anatase TiO2 (space group I41/amd), Mn migration by the interstitial mechanism, path: the lowest for long-range travel, charge +3; r²SCAN (remark: not checked against measurements); migration barrier: 0.96 eV; migration volume (positive if pressure raises the barrier): 1.6 Å3
the reaction HCOOH* → HCOO* + H* on Mo(110) precovered with 8.9 Cl per nm², 1.12 nm² cell; harmonic transition-state theory on rev-vdW-DF2 (remark: this method missed its lab check on clean surfaces' barriers; the layer rearranges into a higher form than its reference, and a lower one may exist; any barrier to entering the layer is left out); log10 γ (reaction probability per gas-phase collision with the surface, no blocking by the layer, 300 °C): -5.8
gas-phase reactant complex for MoO$_2$Br$_2$ + Si(NH$_2$)(OSiH$_3$)$_3$ → MoO(NHSi(OSiH$_3$)$_3$)(OH)Br$_2$, singlet; second reactant: a molecular model of an amino group on oxide; surface modeled: silicon oxynitride; r2SCAN-D4//ωB97X-D3(BJ) (remark: not checked against measurements); enthalpy minus the summed enthalpies of the isolated reactants, all at 298 K: -64.5 kJ mol⁻¹
reaction Rh(C2H4)2(Cp)* + O* → Rh(C2H4)2* + cyclo[CH(O)CHCHCHCH]* on Rh(111); RPBE//rev-vdW-DF2 (remark: this method puts whole depositions too far uphill); energy change of the surface reaction, each species adsorbed on its own: -0.31 eV
SiI$_2$N(CH$_3$)$_2$ adsorbate on the Si termination of TiSi(210) (axis convention b < c < a); r2SCAN+rVV10//rev-vdW-DF2 (remark: the same calculation in rev-vdW-DF2 missed its lab check; some starts fell apart, so it may be short-lived); ΔE$_{form}$ against gas-phase CH$_4$, NH$_3$, SiH$_4$, HI and H$_2$: -1.93 eV
monocation [In(H$_3$SiO$_4$)(OH)(H$_2$O)$_4$]⁺ in water solution, octahedral, singlet, ligand bound by 1 O, protonated at O ×3; ligand, in any protonation state: silicate; ωB97M-V/SMD//B3LYP-D4 with 12 explicit outer waters; combined IAO charge of all outer-sphere H2O molecules: 0.38 e
an O vacancy in amorphous In-Ga oxide (In:Ga = 2:1), 180-atom sample no. 7; HISS + transition-state theory with r2SCAN prefactors (remark: a learned potential made the glass; not checked against measurements; corrected for the glass's own relaxation); common logarithm of the defect's diffusion coefficient in cm² s⁻¹, charge state +2, 100 °C: -24.5; common logarithm of the defect's diffusion coefficient in cm² s⁻¹, charge state +2, 200 °C: -19.4; common logarithm of the defect's diffusion coefficient in cm² s⁻¹, charge state +2, 300 °C: -16.1; common logarithm of the defect's diffusion coefficient in cm² s⁻¹, charge state +2, 400 °C: -13.7
amorphous Ga-Zn mixed oxide with a molar Ga-to-Zn ratio of 1:1, O atom (bonded to 2 Ga and 1 Zn; 3.25 Å from the defect) at interstitial H (charge +1; as a hydroxyl; nearest metals Ga at 2.4 Å, Ga at 2.5 Å, Ga at 2.5 Å, Zn at 2.6 Å and Zn at 2.7 Å); HSE06 on r2SCAN geometries (remark: such values missed their lab check; a learned potential made the glass); nuclear quadrupole coupling constant C_Q of ¹⁷O: 6.55 MHz